DFT results

| formula | system | theory | remark | stable charge across the gap of amorphous InGaZn4O7 [e] |
|---|---|---|---|---|
| interstitial Zn near the interface of amorphous HfO2 on amorphous InGaZn4O7 | 3.9 Å into the amorphous InGaZn4O7 from interface 2, bonded to 4 O at charge +2 | hybrid DFT (HSE06) | one site in one model; shallow levels aren't counted; the defect moves or rebonds away from this site | 2 |